Calculated properties

When tetragonal Li$_{2}$CuTaSe$_{4}$ (P$\bar{4}$2m) is calculated with r²SCAN, the bulk modulus B$_{0}$ is 15 GPa. We ran r²SCAN on rock salt LiBr (Fm$\bar{3}$m) and found that its bulk modulus B$_{0}$ is 28 GPa. Experiment gives it a bulk modulus of 23.8 GPa (rocksalt, 293 K). When rhombohedral LaCo$_{6}$Ni$_{6}$B$_{6}$ (R$\bar{3}$m) is calculated with r²SCAN, the bulk modulus B$_{0}$ is 216 GPa. We ran r²SCAN on CaDyS2 (Fd-3m) and found that its bulk modulus B$_{0}$ is 81 GPa.